DFT results

tetragonal SrTiIr(100) slab (space group P4/nmm), 4.3 Å film by DFT-LDA => work function Φ 1.9 eV
Ga2Sn2Bi (space group P4/mbm), (100) surface, 4.3 Å film by HSE06 hybrid DFT => theoretical energy band gap 0.0 eV
orthorhombic Rb<sub>2</sub>Pd<sub>3</sub>S<sub>4</sub>(010) slab (space group Fddd), 5.4 Å film by DFT-LDA (remark: doubtful: it includes the strain energy of another functional's geometry) => surface energy per unit area 0.9 J/m²
tetragonal InGa<sub>5</sub>Al<sub>2</sub>N<sub>8</sub> (space group P-4m2), C<sub>N</sub> defect (next to 1 Al and 3 Ga), 1 in 16 by r²SCAN+D4 => substitution energy E<sub>sub</sub> 4.0 eV
tetragonal MnAuAg(110) slab (space group I4mm), 4.7 Å film by HSE06 hybrid DFT => total magnetic moment per atom 1.6 Bohr magnetons per atom
triclinic In<sub>4</sub>Ga<sub>2</sub>P<sub>3</sub>Sb<sub>3</sub> (space group P1) by r2SCAN meta-GGA => N(E) within ~0.4 eV of E<sub>F</sub> 0.045 states/eV per atom
Ta9Nb2 (space group C2/m), (110) surface, 8.9 Å film by HSE06 hybrid DFT => work function Φ 4.1 eV
SiGeBi2Te6 (space group P31m) by r²SCAN+D3(BJ) => ΔH<sub>f</sub> -0.2 eV per atom
monoclinic PtAu<sub>3</sub> (space group C2/m), neutral V<sub>Au</sub> defect (site 2 of 3), 32-atom cell by r2SCAN meta-GGA => mean outward relaxation of the nearest neighbours around the defect -0.058 Å, maximum host-atom displacement 0.135 Å
orthorhombic CdHg<sub>3</sub>Te<sub>4</sub> (space group Pmn2<sub>1</sub>) by r2SCAN meta-GGA => lattice constant a 9.287 Å, b 8.033 Å, unit cell dimension c 7.625 Å, crystal density 7.149 g/cm^3, avg. NN distance r<sub>NN</sub> 2.844 Å, mean interatomic distance between cadmium and its 4 nearest neighbouring atoms 2.843 Å
trigonal BaCa<sub>3</sub>Pd<sub>8</sub> (space group P3m1), neutral V<sub>Pd</sub> defect (site 1 of 4), 36-atom cell, from the pure elements by DFT (PBEsol) => E<sub>form</sub> 1.5 eV
SrCa2Ga2 (space group P4/mbm) by BLYP (remark: doubtful) => N(E) within ~0.2 eV of E<sub>F</sub> 0.652 states/eV per atom
hexagonal Hf<sub>4</sub>GeC<sub>2</sub>P(11-20) slab (space group P-6m2), 5.0 Å film by HSE06 hybrid DFT => N(E) within ~0.2 eV of E<sub>F</sub> 0.353 states/eV per atom
tetragonal Sc<sub>4</sub>RuZn (space group P4/mmm) by SevenNet-0 (machine-learned potential) (remark: doubtful: it relaxed to a cell whose proportions differ from the given one's by over 8%) => stiffness matrix element C11 100.7 GPa, stiffness matrix element C12 76.18 GPa, stiffness matrix element C13 62.76 GPa, stiffness matrix element C33 63.44 GPa, stiffness matrix element C44 -13.35 GPa
cubic Sr<sub>4</sub>AgAu<sub>3</sub>Bi<sub>4</sub> (space group P-43m) by BLYP (remark: doubtful) => N(E) within ~0.4 eV of E<sub>F</sub> 0.185 states/eV per atom
AgZnIn (space group P3m1) by v2-sregTM => N(E) within ~0.4 eV of E<sub>F</sub> 0.322 states/eV per atom